Calculated properties

## YMn₂GeC (Cmcm, orthorhombic), (112) surface
r2SCAN results
remark: on (112), next to Mn, at a higher saddle than the lowest, with the bond at 1.56 Å
energy of the CH₄ dissociation transition state with the r2SCAN functional: 1.15 eV